Calculations on the band of the Si-O stretch of O bonded to Hf and Si (mixed with the bend of OH bonded to Si; 2 modes per cell) at the reacting site before the step O-H* + O-Hf(NEtMe)3* → (O)2Hf(NEtMe)2* + HNEtMe (earlier: Hf(NEtMe)4 binds at O-H and loses NEtMe as HNEtMe) on amorphous SiO2 with 4.1 OH/nm² (1.5 nm² cell) with rev-vdW-DF2 (remark: such values missed their lab check in r2SCAN+rVV10; one small patch, and a learned potential made the glass) yield a harmonic vibrational frequency (intensity-weighted average) of 960 cm-1.